Simulation summary

Within SOGGA11, $\mathrm{P_{Ge}}$ in Sn$_2$GeSi$_2$ [No. 12] (1-in-6 replacement) (remark: doubtful: it includes the strain energy of another functional's geometry) is found to have an energy of substitution of -0.04 eV. Ag substituting for Au in CuPd6AuSn4 [P-3m1] (1 in 4) was studied in r2SCAN+SOC (remark: doubtful: it includes the strain energy of another functional's geometry), where its energy of substitution equals -0.08 eV.